DFT results

| compound | symmetry | case | theory | remark | isotropic ⁷Li hyperfine coupling a [MHz] | axial ⁷Li hyperfine coupling b (A∥ = a + 2b) [MHz] | quadrupole coupling eQVzz/h of ⁷Li [MHz] | net spin on the atom (in its Voronoi cell) [electrons] |
|---|---|---|---|---|---|---|---|---|
| β-Ga₂O₃ | - | Liᵢ-Li_{Ga}, charge 0, spin 1/2, on the Ga site with 4 O at a mean 1.84 Å, about C1 symmetry, nucleus: Li with 4 O at 1.79 to 2.10 Å, 1 Li at 2.24 Å and 1 Ga at 2.54 Å, part of the defect, 1.9 Å from the atom with the most spin | DD-PBE0 on HSE06 geometries | a lower, rearranged state exists | -1.16 | 3.31 | -0.28 | 0.001 |
| wurtzite GaN | #186 | Hᵢ-Li_{Ga}, charge 0, spin 1/2, about Cs symmetry, nucleus: Li with 4 N at 1.89 to 2.39 Å, 1 H at 1.90 Å and 3 Ga at 2.59 to 2.69 Å, part of the defect, 2.12 Å from the atom with the most spin | DD-PBE0 on HSE06 geometries | - | -1.22 | 3.68 | 0.43 | 0.031 |